r2SCAN gives orthorhombic As [Cmce] a density of electronic states g(E) within roughly 0.4 eV on either side of the Fermi level of 0.080 states/eV per atom.